First-principles data

Ti(OiPr)4 adsorbed on fluorinated rutile TiO2(110), with 5.2 terminal F and 5.2 bridging F per nm², 0.65 intact molecules per nm²
functional: r2SCAN+rVV10
remark: partly dissociated, with a bond stretched by over 18%; the surface is metastable, as it has a lower form; at best metastable, as a reacted form is lower in r2SCAN+rVV10
adsorbate net charge from Bader analysis: 0.41 e
ΔE_vac on adsorption: -1.60 eV

SiHI2 on Si-precovered (13.7 nm⁻²), Si-terminated NbSi2(10-12), surface cell area 1.53 nm²
functional: rev-vdW-DF2
remark: the layer has a lower arrangement that the search missed
q_ads (Bader): -0.17 e
work function shift upon adsorption: 0.14 eV
top harmonic vibrational frequency of the adsorbed species: 2081 1/cm

SiCl4 adsorbed on Ru/Si-terminated CsCl-type RuSi(110) precovered with 6.2 CO per nm², surface cell area 0.97 nm²
functional: rev-vdW-DF2
q_ads (Bader): 0.00 e
work function shift upon adsorption: -0.21 eV
top harmonic vibrational frequency of the adsorbed species: 601 1/cm

ZnEt2 adsorbed on fluorinated α-Al2O3(1-102), with 8.2 terminal F and 8.2 bridging F per nm², coverage 0.82 per nm², intact
functional: r2SCAN+rVV10
remark: the surface is metastable, as it has a lower form; at best metastable, as a reacted form is lower in r2SCAN+rVV10
adsorbate net charge from Bader analysis: 0.05 e
ΔE_vac on adsorption: -0.04 eV

SiH3N(CH3)2 adsorbed on Si-terminated IrSi(011) (axes b < a < c) precovered with 3.8 N(CH3)2 per nm², surface cell area 1.57 nm²
functional: rev-vdW-DF2
remark: the layer rearranges into a higher form than its reference, and a lower one may exist; it may split as it lands
q_ads (Bader): -0.05 e
work function shift upon adsorption: -0.33 eV
top harmonic vibrational frequency of the adsorbed species: 3077 1/cm

SiH2SiH2 on the Sc/Si-terminated ScSi(010) surface (c < a < b setting)
functional: rev-vdW-DF2
q_ads (Bader): -1.26 e
ΔΦ_ads at an area of 1.16 nm² per adsorbate: 1.07 eV
top harmonic vibrational frequency of the adsorbed species: 2011 1/cm

NH2 on CO/Mo(321) at a precoverage of 9.0 CO/nm², surface cell area 1.11 nm²
functional: rev-vdW-DF2
remark: the layer rearranges into a lower form than its reference; the layer has a lower arrangement that the search missed; the search may have missed a lower arrangement of the layer
q_ads (Bader): -0.40 e
work function shift upon adsorption: -0.27 eV
top harmonic vibrational frequency of the adsorbed species: 3418 1/cm

Pt(CH2CHCH2)2 adsorbed on Si-terminated PtSi(011) (axes b < a < c) precovered with 2.5 H per nm², surface cell area 1.58 nm²
functional: rev-vdW-DF2
q_ads (Bader): -1.37 e
work function shift upon adsorption: -0.79 eV
top harmonic vibrational frequency of the adsorbed species: 3113 1/cm

RuCl2(CO)3 adsorbed on the Al-terminated RuAl(100) surface pre-covered by 22.3 Ru nm⁻², surface cell area 1.07 nm²
functional: rev-vdW-DF2
remark: the layer rearranges into a lower form than its reference; an adsorbed state may be short-lived; it may split as it lands; the layer has a lower arrangement that the search missed; the layer is metastable
q_ads (Bader): -1.34 e
work function shift upon adsorption: 0.50 eV
top harmonic vibrational frequency of the adsorbed species: 2006 1/cm

Mo(N(CH3)2)3 adsorbed on Mo/Si-terminated tetragonal MoSi2(110)
functional: rev-vdW-DF2
q_ads (Bader): -0.42 e
ΔΦ_ads at an area of 1.61 nm² per adsorbate: -0.81 eV
top harmonic vibrational frequency of the adsorbed species: 3023 1/cm

Sc(acac)3 adsorbed on Al/Sc-terminated Al3Sc(111) precovered with 6.9 H per nm², 2.03 nm² cell, acac: acetylacetonate
functional: rev-vdW-DF2
remark: the search may have missed a lower arrangement of the layer
q_ads (Bader): -3.12 e
work function shift upon adsorption: -1.03 eV
top harmonic vibrational frequency of the adsorbed species: 3117 1/cm

Pt(C2H4)F5 adsorbed on Pt(111)
functional: rev-vdW-DF2
remark: some starts fell apart, so it may be short-lived
q_ads (Bader): -0.73 e
ΔΦ_ads at an area of 1.29 nm² per adsorbate: -0.07 eV
top harmonic vibrational frequency of the adsorbed species: 3160 1/cm

SiH3CH3 on iPr-dad-precovered Co/Si-terminated CoSi(100) (0.6 iPr-dad/nm²), 1.56 nm² cell, iPr-dad: 1,4-diisopropyl-1,4-diazabutadiene
functional: rev-vdW-DF2
remark: an adsorbed state may be short-lived; it may split as it lands
q_ads (Bader): -0.07 e
work function shift upon adsorption: 0.03 eV
top harmonic vibrational frequency of the adsorbed species: 3014 1/cm

atomic Cl adsorbed on Si-terminated tetragonal WSi2(112) precovered with 18.5 W per nm², 1.24 nm² cell
functional: rev-vdW-DF2
remark: the layer is metastable
q_ads (Bader): -0.60 e
work function shift upon adsorption: 0.07 eV
top harmonic vibrational frequency of the adsorbed species: 266 1/cm

SiHCl2 adsorbed on Si-terminated MnP-structured RhSi(011) (b < a < c) precovered with 10.1 F nm⁻², surface cell area 1.58 nm²
functional: rev-vdW-DF2
remark: the surface itself rearranges; the layer rearranges into a lower form than its reference; the layer has a lower arrangement that the search missed; may include a further rebuilding of the surface
q_ads (Bader): 0.37 e
work function shift upon adsorption: -0.29 eV
top harmonic vibrational frequency of the adsorbed species: 1671 1/cm

SiH2(NHtBu)2 adsorbed on bare β-Ga2O3(010), 0.49 intact molecules per nm²
functional: r2SCAN+rVV10
remark: the surface is metastable, as it has a lower form; at best metastable, as a reacted form is lower in r2SCAN+rVV10; a bond of the surface opens
adsorbate net charge from Bader analysis: 0.48 e
ΔE_vac on adsorption: -0.62 eV

acetic acid adsorbed on hydroxylated tetragonal SrTiO3(001), SrO-ended, with 3.3 OH that bridge two Sr and 3.3 lattice OH per nm², 0.83 intact molecules per nm²
functional: r2SCAN+rVV10
remark: the real surface's reconstruction is left out; the surface is metastable, as it has a lower form; at best metastable, as a reacted form is lower in r2SCAN+rVV10; a bond of the surface opens
adsorbate net charge from Bader analysis: -0.33 e
ΔE_vac on adsorption: 0.57 eV

WCl6 adsorbed on Si(100)-(2×1), with one OH and one H on each dimer, and every OH on the same side of the row, coverage 0.85 per nm², intact
functional: r2SCAN+rVV10
remark: the gap nearly closes, so it's sensitive to the cell and method; the surface is metastable, as it has a lower form; at best metastable, as a reacted form is lower in r2SCAN+rVV10
adsorbate net charge from Bader analysis: -0.47 e
ΔE_vac on adsorption: 1.08 eV
modulus of the adsorbate's Hirshfeld-projected spin magnetic moment: 0.52 μB

GaMe3 adsorbed on fluorinated rutile GeO2(110), with 5.6 terminal F and 5.6 bridging F per nm², coverage 0.93 per nm², intact
functional: r2SCAN+rVV10
remark: the gap nearly closes, so it's sensitive to the cell and method
adsorbate net charge from Bader analysis: 0.37 e
ΔE_vac on adsorption: -1.13 eV
modulus of the adsorbate's Hirshfeld-projected spin magnetic moment: 0.36 μB

InMe3 adsorbed on AlN(10-10), with one OH on each top Al and one H on each top N, 1.08 intact molecules per nm²
functional: r2SCAN+rVV10
remark: the surface is metastable, as it has a lower form
adsorbate net charge from Bader analysis: -0.03 e
ΔE_vac on adsorption: 0.44 eV

OH(ads) on (Al,Rh)-terminated RhAl(110) with Al(CH3)(ads) already present at 5.9 nm⁻², surface cell area 1.01 nm²
functional: rev-vdW-DF2
remark: the surface itself rearranges
q_ads (Bader): -0.86 e
work function shift upon adsorption: 0.19 eV
top harmonic vibrational frequency of the adsorbed species: 3707 1/cm

Ti(N(CH3)2)2Cl2 adsorbed on Al-terminated γ-TiAl(110) precovered with 6.6 H per nm², surface cell area 1.37 nm²
functional: rev-vdW-DF2
remark: the layer rearranges into a lower form than its reference
q_ads (Bader): -1.70 e
work function shift upon adsorption: -0.22 eV
top harmonic vibrational frequency of the adsorbed species: 3035 1/cm

Al(CH3) adsorbed on Al/Cu-terminated η2-CuAl(001) (axes b < c < a)
functional: rev-vdW-DF2
q_ads (Bader): 0.48 e
ΔΦ_ads at an area of 1.23 nm² per adsorbate: 0.25 eV
top harmonic vibrational frequency of the adsorbed species: 3021 1/cm

(1,3-cyclohexadiene)(methylcyclopentadienyl)iridium adsorbed on bare Ir(111), 0.98 intact molecules per nm²
functional: r2SCAN+rVV10
remark: partly dissociated, with a bond stretched by over 18%
adsorbate net charge from Bader analysis: 0.10 e
Δφ upon adsorption: -1.74 eV

CH2CCH2 on Si-precovered (2.6 nm⁻²), Si-terminated NiSi2(111), surface cell area 1.15 nm²
functional: rev-vdW-DF2
remark: the surface itself rearranges
q_ads (Bader): -1.22 e
work function shift upon adsorption: -0.37 eV
top harmonic vibrational frequency of the adsorbed species: 3107 1/cm

N2H4 adsorbed on bare bixbyite Y2O3(111), coverage 0.52 per nm², intact
functional: r2SCAN+rVV10
adsorbate net charge from Bader analysis: 0.00 e
ΔE_vac on adsorption: -0.47 eV

NH2 adsorbed on β-Si3N4(10-10) with 4.5 NH2 and 4.5 NH per nm², coverage 0.76 per nm², intact
functional: r2SCAN+rVV10
adsorbate net charge from Bader analysis: -0.03 e
ΔE_vac on adsorption: 0.13 eV
modulus of the adsorbate's Hirshfeld-projected spin magnetic moment: 0.95 μB

atomic H adsorbed on Al-terminated θ-CuAl2(001) precovered with 2.2 dmap per nm², 1.83 nm² cell, dmap: 1-dimethylamino-2-propoxide
functional: rev-vdW-DF2
remark: the surface itself rearranges
q_ads (Bader): -0.73 e
work function shift upon adsorption: 0.06 eV
top harmonic vibrational frequency of the adsorbed species: 1583 1/cm

GaMe3 adsorbed on bare 4H-SiC(11-20), 0.93 intact molecules per nm²
functional: r2SCAN+rVV10
remark: partly dissociated, with a bond stretched by over 18%; at best metastable, as a reacted form is lower in r2SCAN+rVV10
adsorbate net charge from Bader analysis: -0.36 e
ΔE_vac on adsorption: -1.47 eV

ZnEt2 adsorbed on amorphous Ta2O5 with 4.7 OH per nm², 0.79 intact molecules per nm²
functional: r2SCAN+rVV10
remark: one small patch, and a learned potential made the glass; the surface is metastable, as it has a lower form
adsorbate net charge from Bader analysis: 0.01 e
ΔE_vac on adsorption: 0.47 eV

PH3 adsorbate on Si–H-functionalized α-cristobalite SiO2(101) (Si–H: 4.9 nm⁻²), 0.61 intact molecules per nm²
functional: r2SCAN+rVV10
adsorbate net charge from Bader analysis: 0.01 e
ΔE_vac on adsorption: 0.05 eV

Hf(CH3OH)(MeCp)2(NH2) adsorbed on Hf/N-terminated HfN(100)
functional: rev-vdW-DF2
remark: some starts fell apart, so it may be short-lived
q_ads (Bader): -0.48 e
ΔΦ_ads at an area of 1.54 nm² per adsorbate: -0.33 eV
top harmonic vibrational frequency of the adsorbed species: 3417 1/cm